Computed values

crystal & symmetry & method & volume per atom [Å³ per atom] \\
\hline
Sc$_6$Pd$_7$Al$_{16}$ & Fm-3m & r2SCAN meta-GGA & 16 \\
Zr3CdN & Pm-3m & r2SCAN meta-GGA & 18 \\